| Crystal | Case | Method | Remark | Result |
|---|---|---|---|---|
| the gas-phase protolysis InCp + HCl → InCl + CpH | - | PW6B95-D3(BJ)//ωB97X-D3(BJ) | the same calculation in ωB97M-V missed its lab check on activation energies | singlet TS enthalpy relative to isolated reactants (T = 298 K) 36.9 kJ mol⁻¹ |
| one vanadium atom on an unsupported 1T-phase PtS2 monolayer with one sulfur vacancy on the upper side | - | HSE06+rVV10 on r²SCAN+rVV10 geometries | not checked against measurements; a trap on the path costs more to leave; from below, a trap on the path costs more to leave | penetration barrier from above, relative to the landing site 1.70 eV; E_b(bottom→top) through the sheet, referenced to the landing site 1.67 eV |
| bare monoclinic ZrO2(-111) | Ti atom (bonded to 4 N, and to 2 O of the surface) of intact adsorbed Ti(NMe2)4, coverage 0.75 per nm² | PBEsol ΔSCF on r²SCAN+rVV10 geometries | its lab check passed, but had no case like this; its calibration, in a metal, may not carry over; less sure for a transition metal in a compound | Ti 2p3/2 core-level binding energy (CLBE, from the surface's pre-adsorption vacuum level, aligned to one measured peak) 461.13 eV |
| adsorbate-free Co(0001) | etch step CH3Cl(g) → CH3 (on 3 Co) + Cl (on 3 Co) (CH3Cl breaking its C-Cl bond), 0.84 nm² surface cell | r²SCAN+rVV10 | not checked against measurements | pre-reaction adsorption energy, negative for a bound state -0.55 eV; ΔE from the separated reactants to the product -2.59 eV |